Calculated properties

| Crystal | Symmetry | Functional | Direct optical absorption onset E_onset at 1 μm⁻¹ [eV] | Computed absorption onset relative to the band gap [eV] | Direct optical absorption onset E_onset at 10 μm⁻¹ [eV] | α at 589 nm (direct transitions only) [per μm] | Limiting efficiency of a 0.5-micrometre-thick solar cell based on the direct absorption spectrum [%] |
|---|---|---|---|---|---|---|---|
| K4Mg3Cl10 | I4/mmm | r²SCAN+rVV10 shifted to the HSE06 gap | 6.55 | 0.43 | 7.47 | 0.00 | 0.0 |
| Rb4BeBr6 | Cm | r²SCAN+rVV10 shifted to the HSE06 gap | 5.21 | 0.12 | 6.61 | 0.00 | 0.0 |